Computed values

At the PET-OMat-S (machine-learned potential) level, tetragonal Pd₂RuV (space group P4/mmm) shows an incompressibility of 213 GPa.
At the LDA (VWN) level, tetragonal Co₄P₃Sr (space group P4/mmm) shows a DOS near EF (about ±0.2 eV) of 0.471 states/eV per atom.
According to r²SCAN+D3(BJ), monoclinic C₃H₉ClSi (space group P2₁/m) (remark: doubtful) has a harmonic mean of the directional hole effective masses of 2.039 m₀.
At the DFT-PBEsol level, tetragonal AsAuPdSbSr (space group P4/nmm) (remark: without LO-TO splitting) shows a top zone-centre optical mode of 184 cm⁻¹.
According to MACE-MPA-0 (machine-learned potential), monoclinic Au₅InPd₆ (space group P2/m) (remark: without LO-TO splitting) has a top zone-centre optical mode of 166 cm⁻¹.
At the DFT-PBEsol level, orthorhombic K₂PdTe₂ (space group Cmc2₁) (remark: doubtful: two programs disagree under PBEsol) shows a harmonic mean of the directional hole effective masses of 1.435 m₀.
According to DFT-PBEsol, Fe3PtPd2Ni2 (space group Amm2) (-0.5% biaxial strain in the (010) plane) has a longest Fe bond length in the first coordination shell of 2.722 angstrom.
According to DFT-PBEsol, rhombohedral Ag₃AlNi₃ (space group R3m) (keeping the Ag₃Cu₃Al lattice) has a computed energy band gap of 0.00 eV.
According to M06, HfPtSSe3 (space group Cm) has an onset of the high-absorption region (α ≥ 10/μm) of 2.749 eV, a reflectance R at λ = 589 nm of 30.28 %, an index of refraction at 589 nm of 3.447, an extinction coefficient at 589 nm of 0.000, an index of refraction at 193 nm of 2.291 and an extinction coefficient at 193 nm of 1.475.
According to DFT-PBEsol, tetragonal CCo₂MgRu (space group P4/mmm) has a computed energy band gap of 0.00 eV.
At the MACE-MPA-0 (machine-learned potential) level, tetragonal AuGaSe₄Sn (space group I4̄) (remark: without LO-TO splitting) shows a top zone-centre optical mode of 209 cm⁻¹.
At the rVV10 level, cubic Mn₃Sn (space group Fm3̄m) (remark: not the ground state; doubtful) shows a local orbital moment on the most magnetic species of 0.023 μB.
According to BLYP, rhombohedral InLaSeTe (space group R3m) (remark: doubtful) has a conduction-band effective mass of 1.13 m₀.
According to HSEsol, monoclinic GaNSiSr₂ (space group P2₁/m) has a computed direct gap Eg,dir of 1.295 eV.
According to SCAN+rVV10, NaPrRuH6 (space group F-43m) has a DOS near EF (about ±0.2 eV) of 0.906 states/eV per atom, a degree of spin polarisation around EF of 100 % and a highest spin magnetic moment among all atomic sites of 1.930 μB.
According to DFT-PBEsol, orthorhombic BaGa₄O₇ (space group Pmn2₁) (biaxially strained by -0.5% in the (001) plane) has a conduction-band effective mass of 0.33 m₀.
At the HSE12s level, HfFe2Pd9 (space group P4/mmm) (+2% biaxial strain in the (110) plane) shows a computed energy band gap of 0.00 eV.
At the rSCAN level, Ag2ZnSiS2Te2 (space group C2) (remark: doubtful: it includes the strain energy of another functional's geometry) shows a ΔHf of -0.37 eV/atom.
According to DFT (LDA), cubic F₆GaY (space group Fm3̄m) has a lowest optical phonon frequency at Γ (imaginary shown as negative) of -32.29 cm⁻¹.
According to hybrid DFT (HSE06), hexagonal Ni₇Ta (space group P6̄m2) has a V/N of 11.2 A^3/atom.
At the hybrid DFT (HSE06) level, Co3Ni3Pt2 (space group Pmmm) shows a computed energy band gap of 0.00 eV.
At the PET-OMAD-S (machine-learned potential) level, tetragonal ordered InP₀.₂₅Sb₀.₇₅ (space group I4̄2m) shows a lowest optical phonon frequency at Γ (imaginary shown as negative) of 42.68 cm⁻¹.
According to HISS, GaB2NP2 (space group P3m1) (on the lattice of GaB2NAs2) has a computed energy band gap of 2.08 eV.
At the MACE-MPA-0 (machine-learned potential) level, tetragonal CoRu₈ (space group I4/mmm) shows a V/N of 13.7 A^3/atom.
According to DFT (r2SCAN), tetragonal PdPtSi₂ (space group P4mm) has a unit cell dimension a of 3.407 angstrom, a length of lattice vector c of 4.950 angstrom, a ρ_calc of 10.33 g/cm^3, an average nearest-neighbor distance ⟨dNN⟩ of 2.432 angstrom, a distance from silicon to the closest atom in its first coordination shell of 2.428 angstrom and a longest Si bond length in the first coordination shell of 2.546 angstrom.
According to SevenNet-0 (machine-learned potential), tetragonal Bi₂HfMgTi₂ (space group I4mm) has an incompressibility of 63 GPa.
At the hybrid DFT (HSE06) level, cubic NiW (space group Pm3̄m) (remark: doubtful: it includes the strain energy of another functional's geometry) shows a ΔHf of 0.47 eV/atom.
According to vdW-DF-cx, TaPtS4 (space group P2/m) (at 0.5 GPa) has a computed energy band gap of 0.00 eV.
At the DFT (LDA) level, C4Cl3CoO4Si (space group R3) (at 3 GPa) (remark: doubtful) shows a harmonic mean of the directional hole effective masses of 6.733 m₀.
According to HSE06+D3, beta-PbO (space group Pbcm) (at 2 GPa) has a computed energy band gap of 2.95 eV. Measurements on PbO (massicot (β), Pbcm) at ambient pressure find a band gap of 2.8 eV (approximate value).
According to DFT (LDA), cubic AlCo₂Mo (space group Fm3̄m) (90° spiral magnetic order) (remark: doubtful) has a relative energy vs. the run started with all spins parallel of 22.15 meV per Co atom.
At the WC level, tetragonal Co₂FePt (space group P4/mmm) shows a DOS near EF (about ±0.2 eV) of 1.034 states/eV per atom, an avg. Fermi velocity vF of 3.188 10⁵ m/s, a degree of spin polarisation around EF of -41.99 % and a highest spin magnetic moment among all atomic sites of 2.696 μB.